Computed values

Formula, Case, Functional, Remark, Result
fcc Cu Σ5(210)[001] symmetric tilt grain boundary with substitutional Se, "one Se atom per 0.14 nm² of boundary, pulled along its normal at 0 K with the lateral lattice held, 30-site bicrystal 3.6 Å across at its narrowest with boundaries 12 Å apart, strain counted from the clean bicrystal's length, tension positive", RPBE, "a rearranged structure's, as it has already given way in part", normal stress at 15% elongation 4.9 GPa; normal stress at 16.5% elongation 5.9 GPa; normal stress at 17.25% elongation 6.2 GPa
Ga replacing Al at the Σ7 (321)[-111] symmetrical tilt grain boundary in face-centred cubic Al, "one Ga atom per 0.30 nm² of boundary, pulled along its normal at 0 K with the lateral lattice held, 52-site bicrystal 4.9 Å across at its narrowest with boundaries 14 Å apart, strain counted from the clean bicrystal's length, tension positive", RPBE, -, normal stress at 0% elongation 0.2 GPa; normal stress at 3% elongation 2.8 GPa; normal stress at 6% elongation 4.6 GPa; normal stress at 9% elongation 5.5 GPa; normal stress at 12% elongation 5.9 GPa; normal stress at 15% elongation 6.9 GPa
the (10-15)[1-210] symmetric tilt grain boundary in hcp Ru, "pulled along its normal at 0 K with the lateral lattice held, 60-site bicrystal 2.7 Å across at its narrowest with boundaries 12 Å apart, 450 eV cutoff, strain counted from the clean bicrystal's length, tension positive", RPBE, not fully relaxed, normal stress at 9.75% elongation 16.4 GPa; normal stress at 10.5% elongation 16.1 GPa; normal stress at 12% elongation 16.5 GPa; normal stress at 15% elongation 13.2 GPa; normal stress at 18% elongation 15.8 GPa
the Σ11 (332)[1-10] symmetric tilt grain boundary in bcc Mo, "pulled along its normal at 0 K with the lateral lattice held, 38-site bicrystal 4.5 Å across at its narrowest with boundaries 13 Å apart, 450 eV cutoff, strain counted from the clean bicrystal's length, tension positive", RPBE, -, normal stress at 0% elongation -0.7 GPa; normal stress at 3% elongation 8.1 GPa; normal stress at 6% elongation 15.0 GPa; normal stress at 9% elongation 20.3 GPa; normal stress at 12% elongation 23.8 GPa; normal stress at 13.5% elongation 24.7 GPa